At the GGA-PBEsol level, titanium monotelluride (Pnma, #62) shows a density of states within about 0.2 eV of the Fermi energy of 0.688 states/eV per atom.